At the r2SCAN+rVV10 level, tetragonal AlZn2Te4 (P-42m) shows an ε′(633 nm) of 4.2 and an imaginary permittivity ε″ at 633 nm of 0.52.

According to r²SCAN, VCrC (P3m1) has an ε′(633 nm) of 3.9 and an imaginary permittivity ε″ at 633 nm of 32.

According to r²SCAN, monoclinic Ga2RhSc2 (C2/m) has an ε′(633 nm) of -4.3 and an imaginary permittivity ε″ at 633 nm of 18.

According to r²SCAN, hexagonal AlLaGe (P63/mmc) has an ε′(633 nm) of -1.7 and an imaginary permittivity ε″ at 633 nm of 13.

At the r²SCAN level, orthorhombic PtSc3N (Pnma) shows an ε′(633 nm) of 2.4 and an imaginary permittivity ε″ at 633 nm of 8.9.

At the r2SCAN+rVV10 level, rhombohedral Bi2AuBa4 (R-3m) shows an ε′(633 nm) of 12 and an imaginary permittivity ε″ at 633 nm of 6.4.

According to r²SCAN, Hf2Ga3 (P4/m) has an ε′(633 nm) of 5.8 and an imaginary permittivity ε″ at 633 nm of 22.

At the r²SCAN level, tetragonal PtFeSc2 (P4/mmm) shows an ε′(633 nm) of -3.4 and an imaginary permittivity ε″ at 633 nm of 14.

According to r²SCAN, half-Heusler ZnNiSb has an ε′(633 nm) of 6.1 and an imaginary permittivity ε″ at 633 nm of 11.

At the r²SCAN level, orthorhombic CuNiMg2Ge2 (Ibam) shows an ε′(633 nm) of -2.4 and an imaginary permittivity ε″ at 633 nm of 8.9.

At the r²SCAN level, orthorhombic IrRhRuTa (Pmmm) shows an ε′(633 nm) of 15 and an imaginary permittivity ε″ at 633 nm of 27.

According to r²SCAN, orthorhombic ZnCu2 (Cmcm) has an ε′(633 nm) of -22 and an imaginary permittivity ε″ at 633 nm of 6.5.

At the r²SCAN level, tetragonal PtRhTa2 (I4/mmm) shows an ε′(633 nm) of 3.3 and an imaginary permittivity ε″ at 633 nm of 31.

According to r²SCAN, CaMg14Al (Amm2) has an ε′(633 nm) of -28 and an imaginary permittivity ε″ at 633 nm of 10.

According to r²SCAN, cubic IrRuZrY (F-43m) has an ε′(633 nm) of -2.5 and an imaginary permittivity ε″ at 633 nm of 15.

At the r²SCAN level, Ba3Pd2Sn4 (C2/m) shows an ε′(633 nm) of 0.68 and an imaginary permittivity ε″ at 633 nm of 8.9.

According to r2SCAN+rVV10, La4GaSbN (Cmcm) has an ε′(633 nm) of 1.7 and an imaginary permittivity ε″ at 633 nm of 12.

At the r²SCAN level, monoclinic RhScP (P21/m) shows an ε′(633 nm) of 9.7 and an imaginary permittivity ε″ at 633 nm of 18.

According to r²SCAN, Eu5V3O7S6 (Pmmn) has an ε′(633 nm) of 7.4 and an imaginary permittivity ε″ at 633 nm of 3.5.

According to r²SCAN, Zr4PdSn (P4/mcc) has an ε′(633 nm) of -2.8 and an imaginary permittivity ε″ at 633 nm of 20.

At the r²SCAN level, monoclinic ZrCu2Na2Se4 (C2/m) shows an ε′(633 nm) of 6.3 and an imaginary permittivity ε″ at 633 nm of 11.

At the r2SCAN+rVV10 level, monoclinic Ir2Sr3Sb4 (C2/m) shows an ε′(633 nm) of 1.6 and an imaginary permittivity ε″ at 633 nm of 13.

According to r²SCAN, tetragonal Ga6Mg (P4/nbm) has an ε′(633 nm) of -27 and an imaginary permittivity ε″ at 633 nm of 48.

According to r²SCAN, monoclinic Cu2BaSe3 (P21/m) has an ε′(633 nm) of 2.7 and an imaginary permittivity ε″ at 633 nm of 5.0.

At the r²SCAN level, trigonal InPd2Se3 (P-3m1) shows an ε′(633 nm) of 1.7 and an imaginary permittivity ε″ at 633 nm of 19.

According to r²SCAN, trigonal Ga2Cu2MgCa (P-3m1) has an ε′(633 nm) of -9.2 and an imaginary permittivity ε″ at 633 nm of 18.

At the r²SCAN level, monoclinic In2Mg3Ca2 (C2/m) shows an ε′(633 nm) of -11 and an imaginary permittivity ε″ at 633 nm of 18.

At the r²SCAN level, CaPd4Cu2 (I4/mmm) shows an ε′(633 nm) of -2.3 and an imaginary permittivity ε″ at 633 nm of 15.

According to r²SCAN, Sr2LaIr9 (R-3m) has an ε′(633 nm) of -12 and an imaginary permittivity ε″ at 633 nm of 32.

According to r²SCAN, Ca3Pd2Ge7 (Cmmm) has an ε′(633 nm) of -9.5 and an imaginary permittivity ε″ at 633 nm of 16.

According to r²SCAN, La2PdAu3Ga4 (P-4m2) has an ε′(633 nm) of -5.5 and an imaginary permittivity ε″ at 633 nm of 17.

According to r²SCAN, tetragonal Pt4B (P4/nmm) has an ε′(633 nm) of -12 and an imaginary permittivity ε″ at 633 nm of 20.